Simulation summary

Task: estimate the MACE-MPA-0 (machine-learned potential) result for rhombohedral Ge₂STe (R3m) (+1.5% biaxial strain parallel to (0001)).
Answer: lowest optical phonon at the zone centre (negative if imaginary) 58.56 cm⁻¹

Q: What does AM05 give for cubic Ca₂CdSn (Fm-3m)?
A: The volume is 27.1 Å³/atom.

Task: estimate the HISS result for monoclinic C₆H₈N₂O₂S (P2₁/c).
Answer: computed band gap 4.47 eV

Q: What does r²SCAN give for tetragonal BeAg₂F₄ (I-42m)?
A: The median energy of the optical transitions is 10.09 eV.

Task: estimate the r²SCAN result for orthorhombic CrAs₂ (Pnn2) (under an applied pressure of 10 GPa).
Answer: lattice constant a 5.313 Å, lattice constant b 6.193 Å, lattice constant c 2.966 Å, density 6.869 g/cm³, mean distance to the nearest neighbour 2.412 Å and shortest distance from As to its first shell of neighbours 2.405 Å

Q: What does PBEsol give for tetragonal YPd₂Ge₂ (P4/nmm)?
A: The density of states within about 0.2 eV of the Fermi level is 0.506 states/eV per atom, the shear modulus (Hill average) is 29.58 GPa, the Young's modulus (Hill average) is 82.42 GPa, the elastic constant C11 is 160.9 GPa, the elastic constant C12 is 94.41 GPa and the elastic constant C13 is 124.4 GPa.

Q: What does PBEsol give for tetragonal YFe₂GeP (I4mm) (ε_[110] = -1.2%, uniaxial)?
A: The computed band gap is 0.00 eV.

Q: What does PET-OMat-S (machine-learned potential) give for orthorhombic LaYNi₄Si₄ (Cmmm)?
A: The formation energy is -0.81 eV/atom.

Q: What does PBEsol give for tetragonal WCoNi₂Al₄ (P4/mmm)?
A: The formation energy is -0.34 eV/atom.

Q: What does HSE06 give for orthorhombic CoCu₃Ni₃ (Imm2)?
A: The magnetic moment is 0.61 μB/atom.

Q: What does HSE06 give for monoclinic CuAl₂S₃I (Cm) (ε_[100] = +4.5%, uniaxial)?
A: The lattice constant a is 13.31 Å, the lattice constant b is 3.731 Å, the lattice constant c is 6.691 Å, the density is 3.469 g/cm³, the mean distance to the nearest neighbour is 2.316 Å and the shortest distance from I to its first shell of neighbours is 2.520 Å.

Task: estimate the revPBE0 result for monoclinic C₆H₁₈BGaO (P2₁/c) (under an applied pressure of 0.5 GPa).
Answer: computed band gap 7.87 eV